{"formula": "thermal ALD of MoSi2 on Mo/Si-terminated tetragonal MoSi2(110) from Mo((CH3)3CN)2(N(CH3)2)2, then Si2H6", "case": "doses: 10 Pa for 2 s then 100 Pa for 10 s, with 5 s purges", "xc": "a mean-field microkinetic model on rev-vdW-DF2 (worse than guessing on published processes)", "remark": "this model missed its lab check; growth from the precursor alone may be false; the model has no sink for the precursor's carbon, so any that stays limits growth; saturation is unsure, as dense layers rebuild the surface; no growth of MoSi2, with solid Si3N4 favoured; that may be false, as this functional puts deposition too far uphill", "net number of Mo atoms deposited per unit area per cycle at 100 °C [atoms/nm²]": 0.00, "net number of Si atoms deposited per unit area per cycle at 100 °C [atoms/nm²]": 0.0096}